tetragonal MnCoPt2 in P4/mmm / GGA-PBEsol (remark: not the ground state) / mean atomic volume 13.3 Å³/atom
monoclinic Ag2AlInSe4 in P2_1, 2:2 superlattice / PET-OMat-S (machine-learned potential) / VRH shear modulus G 13.12 GPa / isotropic Young's modulus in the Voigt–Reuss–Hill (VRH) scheme 35.54 GPa / Poisson's ratio (Voigt–Reuss–Hill average) 0.355 / speed of sound (longitudinal, polycrystalline) 3.385 km s⁻¹ / isotropic aggregate V_S 1.607 km s⁻¹ / Debye temperature Θ_D from the average sound velocity 178.3 K
CoIrAl2 in P4/mmm, 2 + 2 superlattice / HSE / density of states within about 0.4 eV of the Fermi energy 0.191 states/eV per atom / spin polarization P close to the Fermi level 24.09 % / largest atomic spin magnetic moment 0.856 μB
monoclinic ThPbS3 in P2_1/m / r²SCAN / mean atomic volume 25.8 Å³/atom